First-principles data

At the LAK level, NaBGeO4 [I-4, tetragonal] (remark: doubtful: it includes the strain energy of another functional's geometry) shows a heat of formation of -2.22 eV/atom.
At the DFT-r2SCAN level, In2Cs2As2O [C2/m, monoclinic] shows a heat of formation of -0.94 eV/atom.
According to r2SCAN-L, SnHgMg2S3Te [Imm2] (remark: doubtful: it includes the strain energy of another functional's geometry) has a heat of formation of -0.75 eV/atom.
At the MACE-MPA-0 (machine-learned potential) level, U3O8 [P-31m, trigonal] shows a heat of formation of -3.11 eV/atom. Experimentally, U3O8 (Amm2) has a formation enthalpy of -854.4 kcal/mol (298 K, combustion calorimetry).
At the PET-MAD-S 1.6 (machine-learned potential) level, In3PSb2 [P-3m1, trigonal] shows a heat of formation of -0.05 eV/atom.
According to r2SCAN+rVV10, BiIn6Ti15As2 [Fmmm, orthorhombic] (remark: doubtful: it includes the strain energy of another functional's geometry) has a heat of formation of -0.35 eV/atom.
According to OFR2, Co2Lu3YMg3 [Pm, monoclinic] (remark: doubtful: it includes the strain energy of another functional's geometry) has a heat of formation of -0.14 eV/atom.
According to r2SCAN+D3(BJ)-ATM, CdZnO2 [Pna21] has a heat of formation of -1.41 eV/atom.
According to DFT-PBEsol, Ni3Mg2O8 [C2/m, monoclinic] has a heat of formation of -1.43 eV/atom.
At the r2SCAN+SOC level, NbTe5 [Cmcm, orthorhombic] (remark: doubtful: it includes the strain energy of another functional's geometry) shows a heat of formation of -0.26 eV/atom.
According to DFT (LDA), MgBi2O4 [C2/m] (remark: doubtful: it includes the strain energy of another functional's geometry) has a heat of formation of -1.92 eV/atom.
According to r2SCAN+SOC, GaPt2Si [P21/m, monoclinic] has a heat of formation of -0.72 eV/atom.